Calculated properties

[DFT-HSE06] InKSbH(11-20) slab in R3m, 9.1 Å thick film: distance between the top and bottom atomic planes of the slab = 7.707 angstrom, min. internuclear distance = 1.818 angstrom
[DFT-r2SCAN] Sr2TeH2(100) slab in I4/mmm, 10.3 Å thick film: distance between the top and bottom atomic planes of the slab = 8.238 angstrom, min. internuclear distance = 2.290 angstrom
[DFT-r2SCAN] TiBaH4(11-20) slab in R-3m, 5.2 Å thick film: distance between the top and bottom atomic planes of the slab = 4.181 angstrom, min. internuclear distance = 1.857 angstrom
[DFT-HSE06] Cs2SiH6 in Fm-3m, (110) surface, 11.8 Å film: distance between the top and bottom atomic planes of the slab = 11.10 angstrom, min. internuclear distance = 1.583 angstrom
[DFT-HSE06] Rb2SiH5F(100) slab in I4mm, 11.4 Å thick film: distance between the top and bottom atomic planes of the slab = 10.77 angstrom, min. internuclear distance = 1.569 angstrom
[DFT-HSE06] LuH2O2Cl in P21/m, (010) surface, 6.9 Å film: distance between the top and bottom atomic planes of the slab = 8.043 angstrom, min. internuclear distance = 0.959 angstrom
[DFT-r2SCAN] MgNi2H3 in Cmce, (110) surface, 4.0 Å film: distance between the top and bottom atomic planes of the slab = 3.216 angstrom, min. internuclear distance = 1.573 angstrom
[DFT-HSE06] NaHF2(001) slab in Pnnm, 8.6 Å thick film: distance between the top and bottom atomic planes of the slab = 6.893 angstrom, min. internuclear distance = 1.131 angstrom
[DFT-HSE06] Ba2SeH2 in P-3m1, (10-11) surface, 17.3 Å film: distance between the top and bottom atomic planes of the slab = 16.42 angstrom, min. internuclear distance = 2.472 angstrom
[DFT-HSE06] KHS(11-20) slab in R3m, 7.4 Å thick film: distance between the top and bottom atomic planes of the slab = 6.002 angstrom, min. internuclear distance = 1.345 angstrom
[DFT-r2SCAN] Ag4Cu3 in I4mm, (100) surface, 5.6 Å film (remark: doubtful: the cells may differ in a second way, such as a distortion that only some of them made, so their differences needn't come from the stated change): distance between the top and bottom atomic planes of the slab = 5.431 angstrom
[DFT-HSE06] NiCs2H4(100) slab in I4/mmm, 12.2 Å thick film: distance between the top and bottom atomic planes of the slab = 11.14 angstrom, min. internuclear distance = 1.518 angstrom
[DFT-r2SCAN] K2HOBr(100) slab in P21/m, 6.3 Å thick film: distance between the top and bottom atomic planes of the slab = 3.857 angstrom, min. internuclear distance = 0.971 angstrom
[DFT-PBEsol] In2Pd3As(100) slab in Cmc21, 5.8 Å thick film (remark: doubtful: the cells may differ in a second way, such as a distortion that only some of them made, so their differences needn't come from the stated change): distance between the top and bottom atomic planes of the slab = 4.105 angstrom
[DFT-HSE06] BiMgBaH(100) slab in P4/nmm, 9.4 Å thick film: distance between the top and bottom atomic planes of the slab = 7.210 angstrom, min. internuclear distance = 2.496 angstrom
[DFT-HSE06] CaHSBr(11-20) slab in P63mc, 4.3 Å thick film: distance between the top and bottom atomic planes of the slab = 2.663 angstrom, min. internuclear distance = 1.349 angstrom
[DFT-r2SCAN] AgPd2La3(11-20) slab in R-3c, 3.8 Å thick film (remark: doubtful: the cell's symmetry or starting geometry may have kept it from a lower structure): distance between the top and bottom atomic planes of the slab = 2.276 angstrom
[DFT-HSE06] Ba2OHI(100) slab in C2/m, 12.2 Å thick film: distance between the top and bottom atomic planes of the slab = 10.19 angstrom, min. internuclear distance = 2.429 angstrom
[DFT-HSE06] CuMgNaF6(11-20) slab in P312, 7.7 Å thick film: distance between the top and bottom atomic planes of the slab = 6.946 angstrom
[DFT-HSE06] NiSrH6(11-20) slab in R-3m, 7.0 Å thick film: distance between the top and bottom atomic planes of the slab = 6.778 angstrom, min. internuclear distance = 1.478 angstrom
[DFT-HSE06] Rb2PdH4 in P42/mnm, (100) surface, 11.6 Å film: distance between the top and bottom atomic planes of the slab = 10.73 angstrom, min. internuclear distance = 1.634 angstrom
[DFT-r2SCAN] LiC2HO2(010) slab in P-1, 9.4 Å thick film: distance between the top and bottom atomic planes of the slab = 7.737 angstrom, min. internuclear distance = 1.084 angstrom